r2SCAN+rVV10 predicts that a t-phase (P42/nmc) ZrO2(100) capacitor with shorted top and bottom Pt(110) electrodes (8 cation planes thick, clamped to the polar phase's lattice, pseudocubic indices, fourfold axis in the plane along the polar phase's long axis, fcc Pt strained to fit the film, abrupt single-domain model, at the narrower of its two interfaces) (remark: not checked against measurements; the electrode is strained by up to 5.3%; an electrode reconstructed) has an interfacial O–Pt contact density (O in the film, Pt in the electrode) of 7.5 per nm², a minimum O(film)–Pt(electrode) interatomic distance d_min of 2.03 Å, an average O(film)–Pt(electrode) contact distance of 2.06 Å, an interfacial Zr–Pt contact density (Zr in the film, Pt in the electrode) of 20.0 per nm², a minimum Zr(film)–Pt(electrode) interatomic distance d_min of 2.79 Å and an average Zr(film)–Pt(electrode) contact distance of 3.22 Å.